Simulation summary

DFT (PBEsol) gives AlIr2Mo (space group P4/mmm) an E_f of -0.62 eV/atom.

DFT (PBEsol) predicts that Al2Cu4Zr3(001) (space group C2/m) (14.1-Å-thick slab) has a surface energy γ of 1.56 J/m2.

DFT (PBEsol) gives a neutral O interstitial in Ca2Zn2In (space group P4/mbm) (30-atom cell) a N(E) within ~0.4 eV of E_F of 0.543 states/eV per atom.

DFT (r2SCAN) predicts that neutral antisite osmium on the germanium sublattice (Os_Ge) (next to 6 Os and 3 Sc) in GeOsSc (space group P-62m) (27-atom supercell) has a N(E) within ~0.4 eV of E_F of 0.411 states/eV per atom.